When the band of the antisymmetric deformation of CH3 bonded to C (mixed with the scissor of CH2 bonded to C and N; 2 modes per cell) at the reacting site before the step O-Hf(NEtMe)(OH)2* + H2O → O-Hf(OH)3* + HNEtMe (earlier: Hf(NEtMe)4 binds at O-H and loses NEtMe as HNEtMe, then H2O replaces the grafted group's NEtMe with OH, releasing HNEtMe (twice)) on α-cristobalite SiO2(101) with 4.9 single silanols per nm² (1.6 nm² cell) is calculated with r2SCAN+rVV10 (remark: not checked against measurements), the out-of-plane IR intensity per cell is 1.1 km/mol.